r²SCAN predicts that a Zn atom (bonded to 4 O; to 5 O without the defect; 2.35 Å from the defect) at an O vacancy (charge +2; the missing O was bonded to 5 Zn; nearest metals Zn at 2.3 Å, Zn at 2.3 Å, Zn at 2.4 Å, Zn at 2.6 Å and Zn at 2.7 Å) in amorphous gallium zinc oxide with an atomic Ga:Zn ratio of 1:5 (remark: such values missed their lab check; a learned potential made the glass; includes a lasting rearrangement of the glass; the sign means little, as η is near 1) has a C_Q (e²qQ/h) of ⁶⁷Zn of -15.4 MHz and an electric field gradient asymmetry parameter of 0.95.